{"compound": "(2×1)-reconstructed Si(100) carrying one H on every dimer atom and 1.7 adsorbed HF/nm²", "system": "removal of one surface atom as SiF2(g), 1.18 nm² cell", "method": "rev-vdW-DF2//r²SCAN+rVV10", "remark": "not checked against measurements; a rebuilt layer, which a real surface needn't reach; an upper bound", "removal energy (at the easiest site found, with any ligands taken from the surface) [eV]": 2.96}
{"compound": "Si0.5Ge0.5(100)-(2×1), with one H on each dimer atom, after replacing 6.5 H per nm² by I", "system": "removal of one surface atom as GeI(g), 1.23 nm² cell", "method": "rev-vdW-DF2//r²SCAN+rVV10", "remark": "not checked against measurements; an upper bound; one random arrangement of the alloy", "removal energy (at the easiest site found, with any ligands taken from the surface) [eV]": 4.31}
{"compound": "clean Al(111) surface after uptake of 7.3 I atoms/nm²", "system": "removal of one surface atom as AlI2(g), 0.83 nm² cell", "method": "rev-vdW-DF2//r²SCAN+rVV10", "remark": "not checked against measurements; a rebuilt layer, which a real surface needn't reach; an upper bound", "removal energy (at the easiest site found, with any ligands taken from the surface) [eV]": 2.08}
{"compound": "initially bare Cu(111), after adsorbing 13.7 F per nm²", "system": "removal of one surface atom as CuF(g), 0.66 nm² cell", "method": "r²SCAN+rVV10", "remark": "not checked against measurements; a rebuilt layer, which a real surface needn't reach; an upper bound", "removal energy (at the easiest site found, with any ligands taken from the surface) [eV]": 4.03}
{"compound": "initially bare amorphous HfO2, after adsorbing 2.5 HBr per nm²", "system": "removal of one surface atom as H2O(g), 1.20 nm² cell", "method": "RPBE//r²SCAN+rVV10", "remark": "not checked against measurements; a rebuilt layer, which a real surface needn't reach; an upper bound; one patch of a glass that a learned potential made", "removal energy (at the easiest site found, with any ligands taken from the surface) [eV]": 0.73}